Relaxed structures from a DFT study of Y on Al's site at the threading screw (c-type) dislocation in AlN (P63mc)

They can include metastable forms and reference structures, such as a clean host or a free molecule. Learned potentials proposed many of the starting structures, and made any amorphous part.

The host after the guest has left (336 Al and 336 N atoms), relaxed in r2SCAN:
672
Lattice="17.0646 -18.8737 2.4891 20.2065 18.8737 -2.4891 0 0 9.9566" pbc="T T T"
N 26.653 11.677 -1.398
N 17.39 11.668 -1.331
N 15.865 14.329 -1.313
N 20.478 11.68 -1.202
N 23.565 11.69 -1.224
N 18.95 14.377 -1.109
Al 14.232 9.894 -1.025
N 22.03 14.396 -1.048
Al 15.798 7.225 -0.822
Al 17.358 9.878 -0.764
Al 26.676 9.876 -0.848
Al 15.809 12.535 -0.827
N 20.483 17.096 -0.807
Al 25.11 7.195 -0.719
Al 23.566 9.886 -0.675
Al 25.131 12.575 -0.662
Al 17.34 4.505 -0.552
Al 18.899 7.187 -0.641
Al 22.007 7.186 -0.607
Al 20.462 9.878 -0.646
Al 18.922 12.565 -0.624
Al 22.023 12.578 -0.568
Al 20.446 4.495 -0.457
Al 23.561 4.492 -0.503
Al 17.388 15.232 -0.528
Al 20.48 15.268 -0.394
Al 18.892 1.809 -0.226
Al 22.002 1.808 -0.213
N 4.913 4.514 -0.109
Al 1.804 0.891 0.077
Al 4.902 0.888 0.088
Al 35.969 0.891 0.092
N 7.979 4.628 0.095
Al 14.108 -0.925 0.206
Al 26.522 -0.89 0.24
N 9.332 2.087 0.177
Al 7.942 0.933 0.252
N 32.821 4.504 0.292
Al 32.843 0.888 0.418
N 31.177 1.772 0.41
N 9.597 7.226 0.399
Al 15.762 -3.584 0.501
Al 25.076 -3.585 0.5
Al 6.455 3.604 0.48
N 11.158 9.917 0.538
N 11.069 -4.511 0.615
N 11.155 4.519 0.587
N 29.803 -4.51 0.667
Al 29.698 -1.305 0.704
Al 11.059 1.507 0.679
Al 12.664 -3.534 0.836
N 29.727 4.515 0.772
Al 7.979 6.363 0.805
N 12.707 7.22 0.758
Al 26.607 -6.321 0.875
Al 28.107 -3.761 0.888
Al 9.446 3.785 0.882
N 28.193 7.188 0.928
N 14.26 9.911 0.878
N 12.867 1.971 1.041
N 7.987 -4.49 1.07
N 31.474 -1.899 1.102
Al 31.316 3.554 1.125
N 14.275 4.562 1.099
N 15.813 7.216 1.079
N 17.369 9.891 1.134
N 26.639 9.873 1.052
N 15.831 12.578 1.067
Al 11.134 -6.294 1.199
N 9.57 -1.736 1.235
N 26.603 4.512 1.171
Al 11.115 6.319 1.165
N 25.077 7.194 1.177
N 23.545 9.895 1.225
N 25.103 12.594 1.241
Al 29.748 -6.29 1.271
N 28.275 1.819 1.311
N 17.338 4.476 1.348
N 18.899 7.179 1.259
N 21.992 7.182 1.294
Al 12.671 9.013 1.314
N 20.458 9.888 1.254
N 18.927 12.592 1.277
N 22.012 12.599 1.332
Al 9.576 -8.999 1.351
N 4.917 -4.479 1.355
N 20.435 4.472 1.444
N 23.534 4.478 1.4
Al 29.782 6.28 1.365
N 17.4 15.282 1.372
Al 9.573 -3.619 1.524
N 6.442 -1.775 1.534
Al 28.225 8.975 1.504
Al 14.228 11.7 1.47
N 20.476 15.3 1.506
Al 8.025 -6.305 1.571
Al 31.344 -3.649 1.605
N 34.465 -1.815 1.579
N 15.76 1.751 1.584
N 25.096 1.789 1.592
Al 12.698 3.69 1.561
Al 28.199 3.662 1.63
Al 14.231 6.353 1.576
Al 15.787 9.011 1.622
N 3.37 -1.772 1.668
N 18.87 1.77 1.674
N 21.982 1.774 1.686
Al 26.655 6.311 1.681
Al 25.107 8.985 1.742
Al 26.662 11.647 1.686
Al 17.361 11.674 1.748
Al 15.817 14.348 1.732
Al 17.33 6.298 1.817
Al 18.9 8.982 1.805
Al 22.007 8.984 1.847
Al 6.482 -3.61 1.926
Al 15.764 3.61 1.918
Al 20.443 6.289 1.922
Al 23.551 6.293 1.881
Al 20.465 11.676 1.877
Al 23.566 11.681 1.855
N 17.287 -0.93 1.994
N 20.398 -0.921 1.979
N 23.476 -0.922 1.995
N 1.818 0.927 1.981
N 4.909 0.934 1.995
N 36.024 0.924 1.978
Al 25.104 3.616 1.991
Al 18.924 14.363 1.977
Al 22.023 14.375 2.031
Al 3.377 -3.602 2.079
N 14.084 -0.977 2.125
N 26.441 -0.883 2.083
N 7.948 0.946 2.118
Al 18.876 3.601 2.081
Al 21.99 3.601 2.101
Al 32.852 -1.084 2.23
Al 7.893 -0.882 2.229
Al 10.676 -0.71 2.214
Al 14.128 0.948 2.192
Al 26.656 0.944 2.231
Al 29.852 1.226 2.163
N 18.864 -14.376 2.332
N 18.861 -3.613 2.261
N 21.975 -3.61 2.271
Al 4.908 -0.908 2.338
Al 35.987 -0.915 2.335
N 33 0.789 2.275
Al 17.307 0.911 2.34
Al 20.475 17.073 2.262
N 15.74 -14.379 2.427
N 20.423 -6.296 2.438
N 15.745 -3.621 2.397
N 25.092 -3.604 2.407
Al 1.822 -0.908 2.367
N 29.379 -0.625 2.365
Al 20.424 0.912 2.37
Al 23.544 0.918 2.351
N 10.973 1.009 2.443
N 6.474 3.63 2.387
N 17.309 -11.694 2.525
N 20.423 -11.677 2.486
N 18.868 -8.993 2.525
N 17.312 -6.305 2.499
N 23.542 -6.294 2.526
N 23.521 -11.634 2.603
N 15.76 -9.012 2.649
N 21.978 -8.973 2.551
N 14.191 -11.691 2.726
N 25.101 -8.976 2.729
N 14.205 -6.346 2.706
N 12.635 -3.686 2.741
N 28.194 -3.659 2.74
Al 15.73 -1.77 2.733
Al 18.851 -1.782 2.666
Al 21.944 -1.777 2.675
Al 3.362 1.786 2.674
Al 34.522 1.787 2.721
N 9.551 3.709 2.741
N 8.026 6.342 2.705
N 26.651 -6.295 2.777
Al 24.986 -1.762 2.777
Al 27.942 -1.801 2.759
Al 6.438 1.793 2.776
Al 17.315 -15.295 2.875
Al 20.421 -15.291 2.854
N 12.642 -9.002 2.915
Al 20.419 -4.478 2.911
Al 18.873 -12.598 3.037
Al 17.32 -4.484 2.972
Al 23.524 -4.475 2.985
Al 9.489 1.863 3.047
N 31.252 3.578 2.969
Al 4.908 4.493 2.967
Al 14.208 -15.279 3.061
Al 21.97 -12.579 3.079
N 11.079 -11.687 3.052
Al 20.425 -9.885 3.109
Al 18.876 -7.187 3.075
Al 21.973 -7.171 3.094
N 11.087 -6.31 3.1
N 11.157 6.295 3.066
Al 15.77 -12.603 3.153
Al 17.329 -9.905 3.156
Al 23.515 -9.857 3.219
Al 15.786 -7.215 3.207
N 29.788 -6.247 3.173
Al 14.238 -4.546 3.187
Al 7.976 4.537 3.226
N 12.709 8.995 3.215
N 9.538 -8.998 3.25
Al 25.073 -7.176 3.268
Al 26.614 -4.482 3.253
Al 12.722 -1.964 3.328
Al 32.828 4.438 3.324
N 29.732 6.261 3.265
Al 14.226 -9.906 3.353
N 9.431 -3.725 3.394
N 28.195 8.973 3.404
N 14.265 11.706 3.368
Al 12.666 -12.601 3.451
Al 26.635 -9.856 3.468
Al 12.679 -7.214 3.499
N 7.965 -6.333 3.472
N 31.379 -3.552 3.523
N 12.664 3.533 3.458
N 28.08 3.707 3.519
N 14.245 6.285 3.471
Al 9.565 7.214 3.469
N 15.806 8.991 3.52
Al 28.19 -7.159 3.574
N 26.606 6.328 3.579
N 25.084 8.993 3.641
Al 11.126 9.919 3.616
N 17.383 11.678 3.643
N 26.643 11.662 3.587
N 15.861 14.379 3.625
Al 11.124 -9.908 3.664
Al 11.103 -4.523 3.682
Al 29.733 -4.445 3.742
Al 11.071 4.512 3.686
N 17.343 6.275 3.716
N 18.911 8.975 3.703
N 22.002 8.983 3.748
N 6.44 -3.575 3.836
N 10.966 -1.364 3.811
N 15.778 3.568 3.809
Al 29.801 4.42 3.829
N 20.442 6.273 3.821
N 23.532 6.279 3.783
Al 12.66 7.209 3.847
N 20.469 11.69 3.778
N 23.559 11.697 3.755
Al 9.571 -7.218 3.862
N 25.066 3.585 3.899
N 18.931 14.4 3.88
N 22.026 14.404 3.932
N 3.357 -3.571 3.979
N 18.878 3.576 3.979
N 21.976 3.576 4
Al 28.224 7.178 3.996
Al 14.224 9.906 3.954
N 32.907 -1 4.125
N 7.912 -0.862 4.077
N 14.116 0.869 4.106
N 26.562 0.884 4.109
N 29.653 1.345 4.098
Al 26.669 9.866 4.135
Al 15.811 12.566 4.134
Al 7.976 -4.598 4.187
Al 9.292 -2.055 4.213
N 4.893 -0.872 4.237
N 35.998 -0.871 4.231
Al 29.461 -0.488 4.241
N 17.299 0.878 4.233
Al 14.192 4.496 4.152
Al 15.772 7.2 4.155
Al 17.347 9.879 4.211
N 20.488 17.115 4.166
N 1.815 -0.874 4.266
N 20.416 0.882 4.269
N 23.511 0.881 4.253
Al 32.708 0.915 4.29
Al 12.448 1.769 4.258
Al 26.614 4.583 4.276
Al 18.885 7.186 4.335
Al 25.09 7.214 4.261
Al 20.453 9.884 4.332
Al 23.557 9.894 4.304
Al 25.129 12.578 4.317
Al 4.915 -4.505 4.435
Al 27.961 2.047 4.354
Al 17.307 4.497 4.423
Al 21.994 7.192 4.372
Al 18.912 12.579 4.357
Al 22.019 12.585 4.412
Al 20.427 4.497 4.52
Al 23.534 4.503 4.48
Al 17.37 15.28 4.462
Al 31.459 -1.944 4.604
N 15.795 -1.828 4.629
N 18.877 -1.812 4.565
N 21.978 -1.808 4.577
N 3.37 1.811 4.576
Al 15.698 1.806 4.602
N 34.368 1.791 4.62
Al 20.478 15.281 4.581
Al 6.442 -1.806 4.672
N 25.076 -1.798 4.679
N 28.159 -1.76 4.692
Al 34.475 -1.834 4.659
N 6.514 1.815 4.678
Al 18.853 1.809 4.743
Al 25.067 1.813 4.695
N 17.317 -15.263 4.778
N 20.429 -15.258 4.756
N 20.434 -4.499 4.811
Al 3.362 -1.805 4.753
Al 21.971 1.81 4.762
N 14.21 -15.257 4.94
N 18.877 -12.578 4.938
N 17.324 -4.513 4.872
N 23.558 -4.494 4.887
N 9.693 1.868 4.903
N 4.934 4.504 4.87
N 21.988 -12.562 4.981
N 20.436 -9.88 5.011
N 18.88 -7.198 4.975
N 21.995 -7.18 4.995
N 15.762 -12.583 5.052
N 17.327 -9.903 5.056
N 23.547 -9.859 5.119
N 15.783 -7.241 5.106
N 14.262 -4.626 5.084
N 26.701 -4.462 5.149
Al 17.336 -0.882 5.067
Al 20.423 -0.881 5.06
Al 23.515 -0.867 5.097
Al 26.632 -0.854 5.144
Al 1.805 0.886 5.064
Al 4.932 0.885 5.079
Al 35.923 0.878 5.086
N 8.054 4.527 5.117
Al 17.34 -17.095 5.177
N 25.119 -7.174 5.166
N 12.91 -2.084 5.162
Al 14.299 -0.929 5.233
Al 8.127 0.928 5.182
N 32.863 4.529 5.229
N 12.647 -12.596 5.341
N 14.205 -9.905 5.252
Al 18.88 -3.58 5.34
Al 21.983 -3.576 5.346
Al 18.875 -14.394 5.41
N 26.673 -9.865 5.368
N 12.648 -7.224 5.402
N 9.609 7.211 5.367
Al 15.768 -14.398 5.514
N 28.242 -7.164 5.471
Al 20.43 -6.276 5.517
Al 15.786 -3.601 5.463
Al 25.085 -3.562 5.489
Al 6.476 3.587 5.474
N 11.157 9.904 5.515
Al 17.329 -11.703 5.604
Al 20.425 -11.685 5.565
N 11.091 -9.917 5.564
Al 18.879 -8.989 5.603
Al 21.975 -8.969 5.632
Al 17.334 -6.294 5.573
Al 23.535 -6.268 5.609
N 11.089 -4.516 5.581
N 29.819 -4.414 5.649
N 11.174 4.514 5.579
Al 23.514 -11.656 5.69
Al 15.789 -9.019 5.729
Al 11.185 -1.501 5.662
N 12.703 7.205 5.744
Al 14.223 -11.708 5.8
Al 25.084 -8.964 5.806
N 9.542 -7.216 5.763
Al 14.265 -6.361 5.8
Al 26.646 -6.253 5.844
Al 28.193 -3.441 5.817
Al 9.576 3.539 5.803
N 29.769 4.393 5.755
Al 8.017 6.307 5.775
Al 12.797 -3.781 5.871
N 31.761 1.659 5.873
N 28.201 7.173 5.897
N 14.261 9.896 5.853
Al 12.676 -9.017 5.993
N 9.378 -1.966 6.025
Al 29.767 1.491 6.008
N 14.261 4.493 6.035
N 26.654 9.887 6.034
N 15.862 12.537 6.032
Al 11.123 -11.719 6.135
N 7.973 -4.558 6.091
Al 31.472 3.626 6.093
N 15.806 7.194 6.051
N 17.375 9.871 6.109
Al 11.132 -6.316 6.166
Al 29.738 -6.232 6.239
N 12.673 1.741 6.201
N 27.95 1.955 6.181
N 26.598 4.552 6.18
Al 11.112 6.297 6.155
N 18.902 7.175 6.236
N 25.077 7.209 6.161
N 20.46 9.888 6.232
N 23.549 9.902 6.204
N 25.116 12.602 6.217
Al 9.578 -9.012 6.328
N 4.913 -4.472 6.335
N 17.337 4.479 6.326
Al 29.79 6.245 6.3
N 21.994 7.182 6.273
Al 12.673 9.001 6.292
N 18.93 12.592 6.256
N 22.019 12.602 6.311
N 20.439 4.471 6.422
N 23.535 4.472 6.38
Al 14.241 11.683 6.436
N 17.399 15.3 6.363
N 31.529 -1.793 6.492
N 15.807 1.778 6.507
Al 12.674 3.623 6.489
Al 14.225 6.307 6.529
Al 28.237 8.971 6.477
N 20.49 15.304 6.479
Al 8.019 -6.349 6.573
Al 9.55 -3.685 6.55
N 6.487 -1.745 6.568
N 34.506 -1.75 6.554
N 25.089 1.74 6.602
N 18.885 1.771 6.645
Al 15.787 8.993 6.593
Al 31.366 -3.654 6.673
N 3.38 -1.763 6.654
N 21.988 1.766 6.665
Al 28.158 3.679 6.694
Al 26.653 6.337 6.677
Al 25.114 9 6.723
Al 17.376 11.647 6.726
Al 26.687 11.676 6.663
Al 17.332 6.297 6.794
Al 18.906 8.975 6.783
Al 22.012 8.985 6.825
Al 23.577 11.688 6.832
Al 15.876 14.27 6.75
Al 6.487 -3.605 6.905
Al 15.77 3.613 6.895
Al 20.446 6.288 6.9
Al 23.555 6.292 6.86
Al 20.472 11.677 6.854
Al 18.937 14.368 6.95
N 17.335 -0.93 6.973
N 20.435 -0.924 6.96
N 23.553 -0.929 6.992
N 1.796 0.93 6.964
N 4.937 0.936 6.974
N 35.886 0.949 7.004
Al 25.106 3.597 6.963
Al 22.037 14.377 7.008
N 17.295 -17.074 7.084
Al 3.379 -3.597 7.062
N 26.773 -0.986 7.092
N 14.295 -0.94 7.097
N 8.151 0.981 7.102
N 32.527 1.084 7.147
Al 18.881 3.602 7.055
Al 21.993 3.597 7.08
N 18.878 -3.614 7.24
N 21.991 -3.614 7.246
Al 8.12 -0.943 7.175
Al 33.02 -0.81 7.158
Al 11.572 0.719 7.188
Al 14.357 0.887 7.205
Al 26.706 0.926 7.242
N 18.871 -14.381 7.311
Al 4.942 -0.905 7.322
Al 36.017 -0.897 7.34
Al 30.334 -0.552 7.267
Al 17.344 0.912 7.314
Al 20.437 0.911 7.35
Al 23.546 0.911 7.349
Al 20.503 17.066 7.253
N 15.741 -14.391 7.415
N 20.431 -6.3 7.417
N 15.769 -3.625 7.369
N 25.112 -3.619 7.383
N 11.272 -0.998 7.423
Al 1.832 -0.904 7.352
N 6.491 3.625 7.37
N 17.313 -11.697 7.505
N 20.431 -11.684 7.466
N 18.873 -8.997 7.504
N 21.986 -8.983 7.531
N 17.32 -6.309 7.475
N 23.548 -6.295 7.508
N 23.545 -11.666 7.587
N 15.766 -9.008 7.629
Al 18.883 -1.784 7.648
Al 3.366 1.786 7.645
N 14.205 -11.679 7.7
N 25.106 -8.984 7.704
N 14.221 -6.336 7.7
N 26.666 -6.309 7.734
N 12.694 -3.702 7.73
N 28.242 -3.626 7.747
Al 21.986 -1.784 7.652
Al 25.122 -1.772 7.718
Al 6.503 1.774 7.709
N 9.606 3.689 7.709
N 8.036 6.348 7.667
Al 20.431 -15.293 7.832
Al 15.805 -1.788 7.755
Al 34.316 1.808 7.786
Al 17.318 -15.3 7.851
N 12.644 -9.001 7.893
Al 17.334 -4.491 7.947
Al 20.432 -4.481 7.889
N 29.709 1.124 7.883
Al 4.913 4.483 7.947
Al 14.207 -15.333 8.006
Al 18.878 -12.601 8.017
N 11.089 -11.699 8.036
Al 23.537 -4.473 7.969
Al 12.752 -1.856 8.029
N 31.309 3.675 7.982
Al 15.772 -12.608 8.129
Al 21.98 -12.59 8.061
Al 17.332 -9.907 8.135
Al 20.429 -9.89 8.089
Al 18.882 -7.191 8.053
Al 21.98 -7.177 8.073
N 11.092 -6.289 8.066
N 29.786 -6.278 8.141
N 11.16 6.313 8.056
Al 23.527 -9.876 8.195
N 9.545 -8.988 8.229
Al 15.795 -7.213 8.193
Al 25.082 -7.182 8.236
Al 14.268 -4.532 8.215
Al 26.635 -4.501 8.189
Al 8.001 4.547 8.155
N 29.737 6.282 8.201
N 12.712 8.998 8.192
Al 14.232 -9.899 8.33
Al 28.202 -1.904 8.345
Al 9.518 1.967 8.299
N 14.274 11.681 8.34
Al 12.695 -12.586 8.408
Al 26.636 -9.872 8.444
N 9.584 -3.526 8.448
N 12.817 3.73 8.359
Al 32.892 4.525 8.367
N 14.286 6.336 8.431
N 28.199 8.973 8.378
Al 12.682 -7.208 8.472
N 8.006 -6.279 8.468
N 31.466 -3.756 8.511
Al 31.212 1.901 8.482
Al 9.565 7.212 8.452
N 15.821 8.999 8.495
Al 11.126 -9.909 8.64
Al 28.191 -7.174 8.552
N 28.186 3.582 8.579
Al 11.142 4.524 8.644
N 26.638 6.29 8.571
N 25.097 8.984 8.62
Al 11.123 9.902 8.594
Al 11.175 -4.507 8.678
Al 29.779 -4.502 8.737
N 17.358 6.281 8.697
N 18.92 8.972 8.683
N 22.01 8.977 8.725
N 6.473 -3.562 8.796
N 29.948 -1.348 8.81
N 11.278 1.377 8.783
N 15.811 3.58 8.805
N 20.454 6.271 8.8
N 23.547 6.271 8.758
Al 12.677 7.218 8.814
Al 9.589 -7.204 8.851
N 25.092 3.565 8.856
Al 29.788 4.525 8.853
N 3.377 -3.571 8.96
N 18.9 3.574 8.955
N 21.995 3.571 8.979
Al 28.231 7.186 8.984
Al 8.059 -4.492 9.144
N 8.134 -0.861 9.09
N 33.024 -0.78 9.052
N 14.334 0.87 9.052
Al 31.617 -2.016 9.205
Al 9.802 -1.764 9.249
N 1.842 -0.875 9.249
N 4.952 -0.871 9.214
N 36.037 -0.868 9.231
N 17.357 0.878 9.214
N 20.444 0.88 9.249
N 23.555 0.878 9.244
N 26.707 0.85 9.161
Al 12.954 2.062 9.185
Al 26.663 4.507 9.246
Al 14.274 4.601 9.151
Al 28.363 1.78 9.295
Al 4.947 -4.495 9.409
N 18.852 -1.811 9.548
N 21.96 -1.815 9.548
N 3.356 1.816 9.544
Al 6.552 -1.801 9.587
N 25.048 -1.831 9.605
Al 34.483 -1.798 9.647
N 6.443 1.832 9.605
Al 15.807 1.811 9.644
N 17.306 -15.258 9.749
N 20.431 -15.258 9.731
Al 3.402 -1.804 9.724
N 15.717 -1.812 9.656
Al 25.144 1.811 9.653
N 34.343 1.814 9.697
N 17.3 -4.505 9.85
N 20.421 -4.499 9.79
N 14.171 -15.254 9.926
N 18.873 -12.579 9.916
N 23.539 -4.502 9.87
N 12.536 -1.861 9.887
N 15.755 -12.582 10.029
N 21.988 -12.571 9.961
N 17.318 -9.895 10.035
N 20.43 -9.883 9.989
N 18.869 -7.195 9.955
N 21.983 -7.186 9.972
Al 20.41 -0.884 10.036
Al 17.293 -17.085 10.142
N 23.538 -9.87 10.093
N 15.76 -7.209 10.09
N 25.093 -7.211 10.138
N 26.62 -4.59 10.087
N 14.184 -4.524 10.105
Al 17.299 -0.881 10.056
Al 23.502 -0.885 10.052
N 14.203 -9.89 10.23
N 27.981 -2.021 10.209
N 12.652 -12.568 10.311
N 26.667 -9.873 10.347
Al 18.865 -3.58 10.317
Al 21.97 -3.578 10.326
Al 18.871 -14.397 10.387
N 12.635 -7.209 10.37
Al 15.76 -14.402 10.482
Al 20.423 -11.689 10.542
N 11.091 -9.9 10.539
N 28.229 -7.189 10.458
Al 20.422 -6.277 10.494
Al 17.324 -11.7 10.58
Al 18.874 -8.988 10.581
Al 21.971 -8.973 10.607
Al 17.323 -6.284 10.556
Al 23.525 -6.278 10.581
Al 23.516 -11.664 10.659
Al 15.78 -8.998 10.708
N 9.545 -7.204 10.748
Al 14.23 -11.687 10.783
Al 25.072 -8.984 10.783
Al 14.225 -6.303 10.771
Al 12.675 -8.998 10.97
Al 11.122 -11.692 11.108
N 17.307 -17.055 12.036
